First-principles data

crystal	system	method	remark	log10[uptake rate on Mo(110) / uptake rate on Si₃N₄] at 150 °C	log10[uptake rate on Mo(110) / uptake rate on Si₃N₄] at 250 °C	log10[uptake rate on Mo(110) / uptake rate on Si₃N₄] at 350 °C
bare Mo(110) versus amorphous Si3N4 with 4.3 NH2 and 4.3 NH per nm²	initial uptake of dicarbonyl(methylcyclopentadienyl)(nitrosyl)molybdenum after the inhibitor bis(dimethylamino)dimethylsilane (100 Pa; a full layer wherever it stays), precursor at 10 Pa	transition-state theory on optB88-vdW//r2SCAN+rVV10 (no better than guessing on published processes)	r2SCAN+rVV10 missed its lab check on sticking probabilities; first steps on ideal surfaces, not a film's selectivity; one patch of a glass that a learned potential made; the slab has a lower form; this approach missed its lab check on selectivity; uptake on Mo(110) is rough	7.2	5.8	4.8